Calculated properties

According to r2SCAN meta-GGA, hexagonal As1 Bi1 C2 Hf4 in P-6m2 has a shear modulus of 83.0 GPa, a Young's modulus of 210 GPa, a Poisson ratio of 0.27, a density of 12.5 g/cm³, a hydrostatic bulk modulus of 151 GPa and a universal anisotropy index of 0.04.
At the r2SCAN meta-GGA level, tetragonal Lu1 Ni2 Si2 in I4/mmm shows a shear modulus of 75.0 GPa, a Young's modulus of 193 GPa, a Poisson ratio of 0.29, a density of 8.12 g/cm³, a hydrostatic bulk modulus of 152 GPa and a universal anisotropy index of 0.23.
At the r2SCAN meta-GGA level, tetragonal Cu1 Sb4 Sc2 in P-4m2 shows a shear modulus of 31.6 GPa, a Young's modulus of 83.1 GPa, a Poisson ratio of 0.32, a density of 6.57 g/cm³, a hydrostatic bulk modulus of 74.7 GPa and a universal anisotropy index of 0.40.
According to r2SCAN meta-GGA, SrVRuAs2 in I-4m2 has a shear modulus of 24.7 GPa, a Young's modulus of 67.0 GPa, a Poisson ratio of 0.35, a density of 6.37 g/cm³, a hydrostatic bulk modulus of 76.8 GPa and a universal anisotropy index of 0.30.
At the r2SCAN meta-GGA level, Lu2OsB6 in Pbam shows a shear modulus of 212 GPa, a Young's modulus of 485 GPa, a Poisson ratio of 0.15, a density of 11 g/cm³, a hydrostatic bulk modulus of 229 GPa and a universal anisotropy index of 0.03.
According to r2SCAN meta-GGA, tetragonal Ba4 F6 O1 in P42/nmc has a shear modulus of 20.8 GPa, a Young's modulus of 55.5 GPa, a Poisson ratio of 0.34, a density of 4.76 g/cm³, a hydrostatic bulk modulus of 56.6 GPa and a universal anisotropy index of 0.10.
According to r²SCAN+U, monoclinic Ce1 F7 Zr1 in P21 has a shear modulus of 24.1 GPa, a Young's modulus of 61.5 GPa, a Poisson ratio of 0.28, a density of 3.92 g/cm³, a hydrostatic bulk modulus of 43.9 GPa and a universal anisotropy index of 3.8.
At the r2SCAN meta-GGA level, tetragonal Mg1 Ni2 Sb2 Zr1 in I-42d shows a shear modulus of 71.0 GPa, a Young's modulus of 176 GPa, a Poisson ratio of 0.24, a density of 7.05 g/cm³, a hydrostatic bulk modulus of 112 GPa and a universal anisotropy index of 0.02.
According to r2SCAN meta-GGA, CsRe(H3PO4)(HPO4)2 in P-1 has a shear modulus of 10.7 GPa, a Young's modulus of 27.7 GPa, a Poisson ratio of 0.29, a density of 3.62 g/cm³, a hydrostatic bulk modulus of 20.6 GPa and a universal anisotropy index of 1.7.
According to r²SCAN+rVV10, tetragonal As1 La5 S4 in I4/mmm has a shear modulus of 44.4 GPa, a Young's modulus of 113 GPa, a Poisson ratio of 0.27, a density of 5.71 g/cm³, a hydrostatic bulk modulus of 83.6 GPa and a universal anisotropy index of 1.9.
According to r²SCAN+rVV10, C24H18CuN2O8 in P-1 has a shear modulus of 7.5 GPa, a Young's modulus of 19.9 GPa, a Poisson ratio of 0.32, a density of 1.61 g/cm³, a hydrostatic bulk modulus of 11.9 GPa and a universal anisotropy index of 22.
According to r²SCAN+U, MgNiF6 in R-3 has a shear modulus of 39.8 GPa, a Young's modulus of 92.5 GPa, a Poisson ratio of 0.16, a density of 3.73 g/cm³, a hydrostatic bulk modulus of 41.5 GPa and a universal anisotropy index of 2.3.
According to r2SCAN meta-GGA, tetragonal Co1 Ga3 in P42/mnm has a shear modulus of 70.6 GPa, a Young's modulus of 175 GPa, a Poisson ratio of 0.24, a density of 7.28 g/cm³, a hydrostatic bulk modulus of 112 GPa and a universal anisotropy index of 0.20.
According to r2SCAN meta-GGA, orthorhombic Ca2 Pd1 Sn6 in Amm2 has a shear modulus of 24.8 GPa, a Young's modulus of 63.5 GPa, a Poisson ratio of 0.28, a density of 6.14 g/cm³, a hydrostatic bulk modulus of 48.1 GPa and a universal anisotropy index of 0.28.
According to r2SCAN meta-GGA, cubic Ge6 Mg4 Ni7 in Im-3m has a shear modulus of 77.6 GPa, a Young's modulus of 192 GPa, a Poisson ratio of 0.24, a density of 6.66 g/cm³, a hydrostatic bulk modulus of 121 GPa and a universal anisotropy index of 0.00.
According to r2SCAN meta-GGA, monoclinic B10 Ba4 Cl1 F2 Na1 O18 in P21/c has a shear modulus of 35.4 GPa, a Young's modulus of 92.4 GPa, a Poisson ratio of 0.30, a density of 3.91 g/cm³, a hydrostatic bulk modulus of 77.8 GPa and a universal anisotropy index of 2.4.
At the r²SCAN+U level, rhombohedral Ba1 F6 Mn1 in R-3m shows a shear modulus of 27.1 GPa, a Young's modulus of 70.6 GPa, a Poisson ratio of 0.30, a density of 4.61 g/cm³, a hydrostatic bulk modulus of 59.5 GPa and a universal anisotropy index of 0.63. Experimentally, it has a density of 4.58 g/cm³ (BaGeF6 type, X-ray density).
At the r2SCAN meta-GGA level, Ca3Si2As4 in P21/c shows a shear modulus of 39.5 GPa, a Young's modulus of 95.4 GPa, a Poisson ratio of 0.21, a density of 3.69 g/cm³, a hydrostatic bulk modulus of 54.3 GPa and a universal anisotropy index of 0.27.
At the r2SCAN meta-GGA level, Na2Sn(C2O4)2 in C2/c shows a shear modulus of 16.5 GPa, a Young's modulus of 41.2 GPa, a Poisson ratio of 0.25, a density of 3.00 g/cm³, a hydrostatic bulk modulus of 25.2 GPa and a universal anisotropy index of 1.1.
At the r2SCAN meta-GGA level, tetragonal Al1 Pd3 Sc4 in P4/mmm shows a shear modulus of 40.8 GPa, a Young's modulus of 108 GPa, a Poisson ratio of 0.33, a density of 5.97 g/cm³, a hydrostatic bulk modulus of 106 GPa and a universal anisotropy index of 0.53.
At the r²SCAN+rVV10 level, triclinic C26H32Cl2N4NiO2 in P-1 shows a shear modulus of 6.8 GPa, a Young's modulus of 17.8 GPa, a Poisson ratio of 0.31, a density of 1.58 g/cm³, a hydrostatic bulk modulus of 14.4 GPa and a universal anisotropy index of 1.4.
According to r2SCAN meta-GGA, NbVCP in P63mc has a shear modulus of 152 GPa, a Young's modulus of 375 GPa, a Poisson ratio of 0.23, a density of 6.28 g/cm³, a hydrostatic bulk modulus of 232 GPa and a universal anisotropy index of 0.33.
According to r²SCAN+rVV10, rhombohedral Pa1 S3 Tl1 in R-3 has a shear modulus of 9.0 GPa, a Young's modulus of 24.6 GPa, a Poisson ratio of 0.37, a density of 5.97 g/cm³, a hydrostatic bulk modulus of 23.1 GPa and a universal anisotropy index of 1.6.
According to r2SCAN meta-GGA, hexagonal C2 In1 Sb1 Zr4 in P-6m2 has a shear modulus of 74.0 GPa, a Young's modulus of 187 GPa, a Poisson ratio of 0.26, a density of 7.13 g/cm³, a hydrostatic bulk modulus of 132 GPa and a universal anisotropy index of 0.13.